DFT results

AlCuSe<sub>2</sub> (P4<sub>2</sub>/m) | HLE17 | hole effective mass (harmonic mean over directions): 1.137 m_e
Zn<sub>7</sub>Se<sub>6</sub>Te (R3m) | DFT (PBEsol) | hole effective mass (harmonic mean over directions): 0.263 m_e
Ga<sub>7</sub>InSe<sub>7</sub>S (P3m1), at a pressure of 6 GPa | PBEsol+D3 | hole effective mass (harmonic mean over directions): 0.222 m_e
Zr<sub>2</sub>HfS<sub>5</sub>Te (P1), ε<sub>biax</sub> = +2% in the (001) plane, all other strains zero | r²SCAN+D3(BJ) | hole effective mass (harmonic mean over directions): 0.822 m_e | E<sub>strain</sub>: 8.815 meV per atom | direction-averaged in-plane stress σ<sub>ip</sub> (positive for tension): 2.833 GPa
BiLi<sub>2</sub>TlCl<sub>6</sub> (R-3) | r2SCAN meta-GGA | hole effective mass (harmonic mean over directions): 0.885 m_e
Cd3ZnTe4 (P-43m) | DFT (PBEsol) | hole effective mass (harmonic mean over directions): 0.152 m_e
InScS<sub>2</sub> (P6<sub>3</sub>/mmc), +1% isotropic strain within the (10-10) plane | MGGAC | hole effective mass (harmonic mean over directions): 0.341 m_e
15R-SiC (R3m), -0.8% uniaxial strain along [1-100] | DFT-LDA | hole effective mass (harmonic mean over directions): 0.762 m_e [experiment: unstrained SiC (α, P63mc): hole mass = 1 m_e (weighted average)]
La<sub>2</sub>NSF (C2/m) | DFT (PBEsol) (remark: doubtful) | hole effective mass (harmonic mean over directions): 1.717 m_e
C4H12P10S8 (P-1), at 2 GPa | DFT-LDA | hole effective mass (harmonic mean over directions): 0.687 m_e
Sn<sub>2</sub>H<sub>2</sub>Cl<sub>4</sub> (P2<sub>1</sub>/c), at a pressure of 0.5 GPa | DFT-LDA | hole effective mass (harmonic mean over directions): 1.400 m_e
InCs<sub>2</sub>Br<sub>5</sub> (P4/mmm), in the unit cell of Cs<sub>2</sub>InCl<sub>5</sub> | DFT-LDA (remark: doubtful) | hole effective mass (harmonic mean over directions): 0.763 m_e